Calculated properties

SiO2/Si3N4 interface, Si atom (bonded to 4 N at 1.69 to 1.90 Å; 4.9 Å from the defect's centre; 2.4 Å into the amorphous Si3N4 from the interface) at a Si dangling bond (backed by three N) with Al in place of the Si (charge 0; 1.8 Å into the amorphous Si3N4 from the interface) in a stack by HSE06 (remark: one small model of the interface) -> intrinsic-atomic-orbital (IAO) charge of Si (ground state) 1.48 e
HfO2/SiO2 on Si0.75Ge0.25(001) pseudomorphically strained to Si, Si atom (bonded to 1 O at 1.69 Å, 1 S at 2.04 Å, 1 Si at 2.31 Å and 1 Ge at 2.32 Å; bonded to the added S; 0.7 Å into the Si0.75Ge0.25 from the Si0.75Ge0.25/SiO2 interface at the channel's upper face) at a Si dangling bond (backed by one Ge, one O and one Si) with added S (charge -1; 0.2 Å into the Si0.75Ge0.25 from the Si0.75Ge0.25/SiO2 interface at the channel's upper face) in a stack by HSE06 (remark: one small model of the interface; the alloy is an ordered stand-in) -> intrinsic-atomic-orbital (IAO) charge of Si (ground state) 0.75 e
SiO2 on Si(001) (model 3), Si atom (bonded to 1 H at 1.47 Å and 3 Si at 2.32 to 2.33 Å; bonded to the added H; 2.1 Å into the Si from the interface) at a Si vacancy with added 3 H (charge -1; 3.3 Å into the Si from the interface) in a stack by HSE06 (remark: one small model of the interface) -> intrinsic-atomic-orbital (IAO) charge of Si (ground state) -0.01 e
nitrided SiO2 on the polar faces of 4H-SiC, Si atom (bonded to 1 H at 1.51 Å, 3 O at 1.66 to 1.76 Å and 1 N at 1.92 Å; bonded to the added H; 2.0 Å into the amorphous SiO2 from the interface at the Si face (0001) of 4H-SiC) at interstitial H (charge -1; 3.1 Å into the amorphous SiO2 from the interface at the Si face (0001) of 4H-SiC) in a stack by HSE06 (remark: one small model of the interface) -> intrinsic-atomic-orbital (IAO) charge of Si (ground state) 1.45 e
Si4O5N2/Si(001) stack, Si atom (bonded to 1 O at 1.59 Å and 3 Si at 2.35 to 2.36 Å; bonded to the added O; 0.9 Å into the Si from the interface) at a Si dangling bond (backed by three Si, a model of the Pb1 centre) with added O (charge -1; 0.2 Å into the Si from the interface) in a stack by HSE06 (remark: one small model of the interface) -> intrinsic-atomic-orbital (IAO) charge of Si (ground state) 0.57 e
SiO2 on Si0.5Ge0.5(001) biaxially strained to the Si lattice constant, Si atom (bonded to 3 O at 1.62 to 1.65 Å and 1 Si at 2.51 Å; 1.3 Å from the defect's centre; 5.3 Å into the amorphous SiO2 from the interface) at an O vacancy (charge 0; 4.5 Å into the amorphous SiO2 from the interface) in a stack by HSE06 (remark: one small model of the interface; the alloy is an ordered stand-in) -> intrinsic-atomic-orbital (IAO) charge of Si (ground state) 1.42 e
all-amorphous HfO2-on-SiO2 stack, Si atom (bonded to 4 O at 1.59 to 1.67 Å; 2.2 Å from the defect's centre; 1.0 Å into the amorphous SiO2 from the interface) at interstitial H (charge +1; 0.1 Å into the amorphous SiO2 from the interface) in a stack by HSE06 (remark: one small model of the interface) -> intrinsic-atomic-orbital (IAO) charge of Si (ground state) 1.78 e
Si2N2O/Si(001) stack, Si atom (bonded to 2 N at 1.74 to 1.76 Å and 2 Si at 2.29 to 2.43 Å; 1.0 Å from the defect's centre; 2.6 Å into the amorphous Si2N2O from the interface) at an N vacancy (charge -1; 3.2 Å into the amorphous Si2N2O from the interface) in a stack by HSE06 (remark: one small model of the interface) -> intrinsic-atomic-orbital (IAO) charge of Si (ground state) 0.74 e